Computed values

[HSE06 ΔSCF on r2SCAN geometries] rhombohedral AlLaO3, (V_O + Si_Al) complex, charge +1, atom: Si with 5 O at 1.81 to 1.83 Å, part of the defect (remark: such values missed their lab check; the frozen core may make Si's shifts 10 to 20% too large): Si 2p core-level binding energy shift relative to substitutional Si on the Al site in charge state +1 = -1.04 eV
[CCSD(T) with measured sublimation enthalpies] reaction Rh(EtCp)(chd)(g) + 69/4 O2(g) → Rh(s) + 13 CO2(g) + 17/2 H2O(g), chd: 1,3-cyclohexadiene: heat of reaction at 298 K (ΔH) = -75.81 eV
[r2SCAN with a full core hole] amorphous gallium-zinc oxide (1:5 Ga:Zn), O atom (neighbours Ga at 1.80 Å (which has 4 O), Zn at 1.89 Å (4 O), Zn at 1.90 Å (4 O)), defect-free quenched configuration #3, spectral broadening 1 eV, measured ZnO peak used as the energy calibration standard (remark: not checked against measurements; a learned potential made the glass): σ_peak (O K-edge absorption, 1st of 2 peaks) = 1.22 Mb, O K-edge XAS intensity at the top of peak 2 of 2 (as a cross section) = 0.44 Mb
[RPBE//rev-vdW-DF2] the reaction Si(CH3)(CHCH2)* → SiCH3* + CH2CH* on Al/Cu-terminated η2-CuAl(001) (axes b < c < a): activation energy (Ea) relative to the adsorbed reactant state = 0.99 eV